monoclinic Mg2ZnHg3O6 in C2/m, #12 by HSE (remark: doubtful) → conduction-band effective mass 0.41 m₀
Kr in P63/mmc by rev-vdW-DF2 → conduction-band effective mass 0.46 m₀ [expt.: Kr (solid, Fm-3m): electron mass 0.5 m_e (from Wannier series of methyl iodide impurity, impurity absorption spectra)]
triclinic C4H4AlI3N2 in P-1, #2 by r²SCAN+D3(BJ) (remark: doubtful) → conduction-band effective mass 4.78 m₀
tetragonal In2B3N5 in I-4m2, #119, at 4 GPa by HSE → conduction-band effective mass 0.31 m₀